formula & symmetry & system & functional & formation energy [eV/atom] & experimental value \\
\hline
BaOsO₅ & P4 & spin-paired calculation & r2SCAN+rVV10 & -1.68 & - \\
PrIrGe₂ & Immm & - & r2SCAN meta-GGA & -0.86 & - \\
LiPt₃ & Pm3̄m & - & DFT (PBE) & -0.42 & - \\
PdHf2S6 & P-3m1 & - & r2SCAN+rVV10 & -1.28 & - \\
KLi₂Bi & Fm3̄m & - & HSE06+D3 & -0.60 & - \\
YbPt & Pm3̄m & - & r2SCAN+rVV10 & -1.17 & - \\
Ga₂TeSe & R3m & - & rev-vdW-DF2 & -0.42 & - \\
BaLa₂C₆ & Fmmm & - & r2SCAN+rVV10 & -0.24 & - \\
ScNi₄Cu & P6̄m2 & - & r2SCAN meta-GGA & -0.23 & - \\
ReCo3Si4 & R3 & - & r2SCAN meta-GGA & -0.38 & - \\
chalcopyrite CuBS₂ & - & - & r2SCAN meta-GGA & -0.45 & - \\
AcRuSn₂ & Cmcm & - & r2SCAN meta-GGA & -0.51 & - \\
Heusler YPd₂Pb & - & - & r2SCAN meta-GGA & -0.74 & - \\
RhIn₃ & P4₂/mnm & - & r2SCAN meta-GGA & -0.39 & - \\
Ba₄O₃I₂ & C222 & - & r2SCAN+rVV10 & -2.61 & - \\
ZnSe & P4/nmm & - & r2SCAN+rVV10 & -0.64 & ZnSe (F-43m): formation enthalpy -163 kJ/mol, or -0.8447 eV/atom (298 K) \\